Q: What does G0W0@ωB97X-D3(BJ)//ωB97X-D3(BJ) give for gaseous BMe(NH2)2 (name: diamino(methyl)borane) (remark: not checked against measurements)?
A: The binding energy of occupied level 9 (counted from the highest, with levels of like energy grouped) is 22.3 eV, the binding energy of occupied level 10 (counted from the highest, with levels of like energy grouped) is 26.5 eV and the binding energy of occupied level 11 (counted from the highest, with levels of like energy grouped) is 27.3 eV.